Calculated properties

LuHO (F-43m) (temperature: 300, grain: 20) was studied in Boltzmann equation in r2SCAN, where its mean lattice thermal conductivity at 300 K by the Boltzmann equation in r2SCAN equals 33.26 W/(m K), its lattice thermal conductivity in its worst direction at 300 K by the Boltzmann equation in r2SCAN equals 33.26 W/(m K), its ratio of the best direction's lattice thermal conductivity to the worst's at 300 K by the Boltzmann equation in r2SCAN equals 1.00, its mean width of the phonons, as a share of their frequency, at 300 K by the Boltzmann equation in r2SCAN equals 0.90 %, its share of the lattice thermal conductivity that is tunnelling between modes at 300 K by the Boltzmann equation in r2SCAN equals 0.00 % and its mean lattice thermal conductivity in r2SCAN at 300 K in grains of 20 nm equals 8.4 W/(m K).

Within DFT-PBEsol, the (111) surface plane of LiSrO (P4/nmm, No. 129) is found to have a work function of 2.0 eV.

CsReO4 (F-43m, No. 216) was studied in PBE0, where its electronic permittivity equals 2.16, its lowest optical vibration at Γ equals -91 cm⁻¹ and its highest vibration at Γ, with the longitudinal shift equals 1033 cm⁻¹.

Within r2SCAN+rVV10, W2Re4B3 (Ima2, No. 46) is found to have a density of 18.11 g/cm³, an energy above competing phases of 43 meV/atom, a cohesive energy of 7.78 eV/atom and a states at Fermi level of 0.47 per eV per atom.

Within DFT-r2SCAN, ScTa3O6 (P-62m, No. 189) is found to have a formation energy of -2.9 eV per atom.

Within DFT-HSE06, Mg6GeSe2S6 (Fm-3m, No. 225) is found to have a magnetic moment of 0.0 μB per atom.

Zr3B4Se (R-3m, No. 166) was studied in DFT-r2SCAN, where its formation energy equals -1.1 eV per atom.

Within DFT-r2SCAN, orthorhombic ZnGeN2 is found to have a shear modulus of 104 GPa and a Young's modulus of 262 GPa.

Hf3TiAl3 (P6mm, No. 183) was studied in DFT-r2SCAN, where its bulk modulus equals 123 GPa.

Within phonons at Γ and the response to a field (r2SCAN+rVV10), OsW2Te4 (P1) is found to have a static permittivity, as AMSET was given it of 18.2 and a polar phonon's effective energy of 19 meV.

Within DFT-r2SCAN, CsNa2Be6(BO3)5 (C2) is found to have a magnetic moment of 0.0 μB per atom.

Within DFT-r2SCAN, the (110) surface plane of Ba3SrSc2Ta2O12 (Pn-3m, No. 224) is found to have a surface energy of 1.6 J/m².

Within DFT-r2SCAN, Cu7Al (Fm-3m) is found to have a shear modulus of 56 GPa and a Young's modulus of 150 GPa.

Within r2SCAN+rVV10, MoS4 (P2/m, No. 10) is found to have a magnetic moment of 0.0 μB per atom.

The (111) surface plane of Pt6Sn2B (Fm-3m, No. 225) was studied in DFT-r2SCAN (remark: perhaps lowered by a distortion), where its surface energy equals 0.7 J/m².

Within r2SCAN+rVV10, from the Fermi surface, CdIn2Sn (P4/mmm, No. 123) is found to have a mean plasma frequency of 9.28 eV.

Within r2SCAN+rVV10, CdGaAsS (Pmn21, No. 31) is found to have a bulk modulus of 68 GPa.

Be4Se3S (P-43m) was studied in DFT-HSE06, where its volume equals 16 Å³ per atom.

The (111) surface plane of TiFeRuSi (F-43m, No. 216) (spin-restricted) was studied in DFT-r2SCAN (remark: may be polar), where its surface energy equals 3.3 J/m².

Within r2SCAN+rVV10, Cu2ZnGe5P8 (P-4) (temperature: 300) is found to have a lattice thermal conductivity along c at 300 K by the Boltzmann equation in r2SCAN of 38.15 W/(m K) and a rise in the lattice thermal conductivity in r2SCAN with dispersion forces at 300 K with one isotope of each element of 10.2 %.

Cu2GaAlO4 (C2/m, No. 12) (temperature: 300) was studied in DFT-r2SCAN, where its lattice thermal conductivity in its best direction at 300 K by the Boltzmann equation in r2SCAN equals 42.71 W/(m K), its mean lattice thermal conductivity with one isotope of each element at 300 K by the Boltzmann equation in r2SCAN equals 29.52 W/(m K), its share of the heat-carrying phonons' scattering that is by four-phonon collisions at 300 K by the Boltzmann equation in r2SCAN equals 11.6 %, its free path beyond which half of the heat is carried at 300 K by the Boltzmann equation in r2SCAN equals 143.5 nm, its lattice thermal conductivity along a at 300 K by the Boltzmann equation in r2SCAN equals 41.38 W/(m K) and its lattice thermal conductivity along b at 300 K by the Boltzmann equation in r2SCAN equals 24.60 W/(m K).

Within DFT-HSE06, Sb2B3N3 (P321, No. 150) is found to have a calculated least direct gap of 1.26 eV.

Within DFT-r2SCAN, ScHfIrPtSb2 (R3m, No. 160) is found to have a calculated least direct gap of 1.18 eV.

Within HSEsol, BaAl4Se7 (Pc, No. 7) is found to have a static dielectric constant of 13.

stannite Cu2HgSiTe4 (temperature: 600, bands: hse06, carriers: holes, doping: 19) was studied in AMSET without the carriers' screening of phonons (r2SCAN's bands fitted to HSE06's, with spin-orbit coupling), where its Seebeck coefficient with 10¹⁹ holes per cm³ at 600 K by AMSET equals 352 μV/K, its peak power factor with holes at 600 K by AMSET equals 24.9 μW/(cm K²), its peak power factor with holes at 600 K by AMSET along the best axis equals 25.7 μW/(cm K²), its ratio of the best axis's peak power factor with holes at 600 K by AMSET to the worst axis's at that doping equals 1.1 and its peak figure of merit with holes at 600 K for an assumed lattice equals 0.83.

Within DFT-r2SCAN, CsRbCdSiSe4 (Pca21, No. 29) is found to have a density of 4.32 g/cm³, an energy above competing phases of 34 meV/atom and a cohesive energy of 3.20 eV/atom.

GeSi8C9 (I-4m2, No. 119) (temperature: 300) was studied in DFT-HSE06, where its lattice thermal conductivity in its best direction at 300 K by the Boltzmann equation in HSE06 equals 236.21 W/(m K), its mean lattice thermal conductivity with one isotope of each element at 300 K by the Boltzmann equation in HSE06 equals 254.68 W/(m K), its share of the heat-carrying phonons' scattering that is by four-phonon collisions at 300 K by the Boltzmann equation in HSE06 equals 1.1 %, its free path beyond which half of the heat is carried at 300 K by the Boltzmann equation in HSE06 equals 754.4 nm, its lattice thermal conductivity along a at 300 K by the Boltzmann equation in HSE06 equals 198.20 W/(m K) and its lattice thermal conductivity along b at 300 K by the Boltzmann equation in HSE06 equals 198.20 W/(m K).

Within Boltzmann equation in r2SCAN+rVV10, Cs5SnP3 (P21/c, No. 14) (temperature: 300) is found to have a mean lattice thermal conductivity at 300 K by the Boltzmann equation in r2SCAN of 0.26 W/(m K), a lattice thermal conductivity in its worst direction at 300 K by the Boltzmann equation in r2SCAN of 0.24 W/(m K), a ratio of the best direction's lattice thermal conductivity to the worst's at 300 K by the Boltzmann equation in r2SCAN of 1.16, a mean width of the phonons, as a share of their frequency, in r2SCAN with dispersion forces at 300 K of 5.0 % and a share of the lattice thermal conductivity that is tunnelling between modes in r2SCAN with dispersion forces at 300 K of 51 %.

Within phonons at Γ and the response to a field (r2SCAN+rVV10), Zn2AuGaTe4 (I-42m) (temperature: 900, bands: hse06, carriers: electrons, doping: 19) is found to have a static permittivity, as AMSET was given it of 13.0 and a polar phonon's effective energy of 22 meV.

Y5CN4 (I4/mmm, No. 139) was studied in DFT-r2SCAN, where its shear modulus equals 108 GPa and its Young's modulus equals 264 GPa.

ZnNi9Si2AsO16 (R-3m, No. 166) was studied in r2SCAN+U, where its density equals 5.80 g/cm³, its energy above competing phases equals 73 meV/atom and its states at Fermi level equals 0.35 per eV per atom.

Within r2SCAN+rVV10, LiW2O4I2Br3 (C2/c, No. 15) is found to have a density of 5.48 g/cm³, an energy above competing phases of 30 meV/atom and a cohesive energy of 4.57 eV/atom.